formula; space group; case; functional; remark; result
Ag8Sn; I4/mmm; -; PBEsol+D3(BJ); doubtful; DOS within ~0.4 eV of E_F 0.266 states/eV per atom
FeIr₆Pt; P4/mmm, no. 123; -; r2SCAN; -; "DOS within ~0.4 eV of E_F 1.024 states/eV per atom; spin polarization around the Fermi energy 14.98 %; maximum atom-resolved spin moment 3.222 μB"
Nb₇Au; P4/mmm, no. 123; V_Au⁰, 32-atom simulation cell; PBEsol; -; DOS within ~0.4 eV of E_F 0.966 states/eV per atom
CoNi₂Zn; I4/mmm, no. 139; V_Co⁰, 32-atom simulation cell; PBEsol; -; "DOS within ~0.4 eV of E_F 1.099 states/eV per atom; spin polarization around the Fermi energy -55.66 %; total magnetization of the cell 17.04 μB; maximum atom-resolved spin moment 1.646 μB"
Ir₃Pt; P4/mmm, no. 123; -; rev-vdW-DF2; -; DOS within ~0.4 eV of E_F 1.059 states/eV per atom
La₂PdPtSi₂; Pc, no. 7; -; r2SCAN; -; "DOS within ~0.4 eV of E_F 0.599 states/eV per atom; mixing enthalpy with respect to I41md LaPdSi and I41md LaPtSi -2.657 meV/atom"
Ta₃Nb₄N₇; Amm2, no. 38; Hf_Nb (site 4 of 4), 12.5% Hf doping; optB88-vdW; -; DOS within ~0.4 eV of E_F 0.225 states/eV per atom
ZrPd₂Au; I4/mmm, no. 139; Cu_Pd, 1 in every 16 substituted; HISS; -; DOS within ~0.4 eV of E_F 0.264 states/eV per atom
Zr₃InN₂; P6₃/mmc, no. 194; P_N, 1 in every 12 substituted; v2-sregTM; -; DOS within ~0.4 eV of E_F 0.463 states/eV per atom
Sr₄FeCo₃N₈; Cm, no. 8; -; LDA; -; DOS within ~0.4 eV of E_F 0.620 states/eV per atom
NbCr₄Ga; F-43m, no. 216; Cr_Ga⁰, 24-atom simulation cell; PBEsol; -; "DOS within ~0.4 eV of E_F 0.784 states/eV per atom; spin polarization around the Fermi energy 6.20 %; total magnetization of the cell 1.018 μB; maximum atom-resolved spin moment 1.137 μB"
La₆Ir₂PtNi; R3, no. 146; Hᵢ⁰, 30-atom simulation cell; PBEsol; -; DOS within ~0.4 eV of E_F 0.751 states/eV per atom
Ti₅Ta₅W₂; C2/m, no. 12; -; HSE06; -; DOS within ~0.4 eV of E_F 0.968 states/eV per atom
Mg₅Y; R32, no. 155; -; LDA; -; DOS within ~0.4 eV of E_F 0.585 states/eV per atom
fcc palladium; -; Re_Pd, 1 in every 27 substituted; MS-PBEl; -; DOS within ~0.4 eV of E_F 1.458 states/eV per atom
V₂Mo₂Ge₃Si₅; Amm2, no. 38; Ti_V (next to 3 Ge and 7 Si), 1 in every 6 substituted; HSE03; -; DOS within ~0.4 eV of E_F 0.293 states/eV per atom